At the r2SCAN ΔSCF level, a Zn atom (neighbours O at 1.85, 1.85 and 2.13 Å; nearest metal In at 3.23 Å; 1.99 Å from the defect) at an O vacancy (charge +2; the missing O was bonded to 2 In and 1 Zn; nearest metals Zn at 2.0 Å, In at 2.0 Å, In at 2.6 Å, Ga at 3.1 Å and Ga at 3.2 Å) in InGaZnO₄ (amorphous, quench rate = 270 K/ps) (remark: not checked against measurements; a learned potential made the glass; without the cell's charged background, about 0.2 eV higher per unit of positive charge) shows an EB(Zn 2p) − ⟨EB(Zn 2p, defect-free film)⟩ of 0.60 eV.